1. Mn3WB8 (space group Fmmm, No. 69): HISS (remark: doubtful: the cell and its end members may not have kept one structure) excess enthalpy over a mechanical mixture of P6/mmm MnB2 and P6/mmm WB2 -82.88 meV/atom